Simulation summary

Crystal  Symmetry  Theory  ε″ (interband, 0.5 eV)  ε″ (interband, 0.75 eV)  ε″ (interband, 1 eV)  ε″ (interband, 1.25 eV)  ε″ (interband, 1.5 eV)  ε″ (interband, 2 eV)
FeMnV<sub>2</sub>  No. 225  r2SCAN meta-GGA  40  48  42  23  18  19